First-principles data

| crystal | symmetry | method | result |
|---|---|---|---|
| Zr4Sb2AsP | No. 164 | DFT-r2SCAN | average QTAIM charge of Zr 1.57 e; average QTAIM charge of Sb -1.30 e; average QTAIM charge of As -1.77 e; average QTAIM charge of P -1.92 e |
| YRhIn2 | Cmcm | DFT-r2SCAN | average QTAIM charge of Y 1.67 e; average QTAIM charge of Rh -1.39 e; average QTAIM charge of In -0.14 e |
| Na2MgC2O6 | No. 148 | DFT-r2SCAN | average QTAIM charge of Na 0.89 e; average QTAIM charge of Mg 1.78 e; average QTAIM charge of C 2.38 e; average QTAIM charge of O -1.39 e |
| Zn4ZrHf3 | No. 123 | DFT-r2SCAN | average QTAIM charge of Hf 1.07 e; average QTAIM charge of Zr 1.08 e; average QTAIM charge of Zn -1.07 e |
| Zn3RuSc6 | No. 11 | DFT-r2SCAN | average QTAIM charge of Sc 1.34 e; average QTAIM charge of Ru -2.81 e; average QTAIM charge of Zn -1.73 e |
| SnHf4S8 | No. 166 | DFT-r2SCAN | average QTAIM charge of Hf 2.10 e; average QTAIM charge of Sn 1.29 e; average QTAIM charge of S -1.21 e |
| RuK4H6 | No. 167 | DFT-r2SCAN | average QTAIM charge of K 0.78 e; average QTAIM charge of Ru 0.19 e; average QTAIM charge of H -0.55 e |
| InZn3Ni4 | No. 166 | DFT-r2SCAN | average QTAIM charge of Ni -0.27 e; average QTAIM charge of Zn 0.23 e; average QTAIM charge of In 0.39 e |
| AlMn5W2B2 | No. 127 | DFT-r2SCAN | average QTAIM charge of W 0.48 e; average QTAIM charge of Mn -0.05 e; average QTAIM charge of Al 1.31 e; average QTAIM charge of B -1.00 e |
| Al4IrRh | No. 12 | DFT-r2SCAN | average QTAIM charge of Rh -3.09 e; average QTAIM charge of Ir -4.08 e; average QTAIM charge of Al 1.79 e |
| AlNi2Y5 | No. 140 | DFT-r2SCAN | average QTAIM charge of Y 1.29 e; average QTAIM charge of Ni -1.99 e; average QTAIM charge of Al -2.41 e |
| AgCu4Mg | No. 216 | DFT-r2SCAN | average QTAIM charge of Mg 1.61 e; average QTAIM charge of Cu -0.32 e; average QTAIM charge of Ag -0.35 e |
| NpRa2S6 | No. 137 | r2SCAN+rVV10 | average QTAIM charge of Ra 1.54 e; average QTAIM charge of Np 2.02 e; average QTAIM charge of S -0.85 e |
| SrAl(PO4)2 | P-3m1 | DFT-r2SCAN | average QTAIM charge of Sr 1.71 e; average QTAIM charge of Al 2.64 e; average QTAIM charge of P 3.92 e; average QTAIM charge of O -1.52 e |
| Cs2U3O14Te2 | No. 2 | DFT-r2SCAN | average QTAIM charge of Cs 0.91 e; average QTAIM charge of U 3.05 e; average QTAIM charge of Te 2.37 e; average QTAIM charge of O -1.12 e |
| Rh2Ti | No. 62 | DFT-r2SCAN | average QTAIM charge of Ti 1.53 e; average QTAIM charge of Rh -0.77 e |